Task: estimate the r2SCAN result for monoclinic Nb2Sr3As4 (P21/c, No. 14).
Answer: volume per atom 27.0 Å^3/atom